{"formula": "MoSe2", "case": "sheet, two layers, turned 180°, Se over a hollow", "xc": "r2SCAN+rVV10", "ionisation energy [eV]": 5.30}
{"formula": "WO2", "case": "sheet, two layers, parallel, O over a hollow", "xc": "DFT-PBE", "ionisation energy [eV]": 6.29}
{"formula": "InGaSTe", "case": "2D slab, 2L, θ = 180°, S atop Te", "xc": "r2SCAN+D3(BJ)-ATM", "remark": "doubtful", "ionisation energy [eV]": 4.85}
{"formula": "InSe", "case": "2D slab, bilayer, 180° twist, Se on top of Se", "xc": "DFT (r2SCAN)", "ionisation energy [eV]": 6.02}
{"formula": "ScSbSeTe₂", "case": "2D slab, bilayer, 0° twist, Se atop Sc", "xc": "PBE+D3(BJ)", "remark": "doubtful", "ionisation energy [eV]": 5.62}
{"formula": "InGaSSe", "case": "2D slab", "xc": "HSE06+D3(BJ)", "remark": "doubtful", "ionisation energy [eV]": 6.85}
{"formula": "GeSe₂", "case": "2D slab", "xc": "r2SCAN+D3(BJ)", "ionisation energy [eV]": 5.89}
{"formula": "WSeTe", "case": "2D slab, 2L, θ = 180°, Se atop Te", "xc": "DFT (LDA)", "remark": "doubtful", "ionisation energy [eV]": 4.32}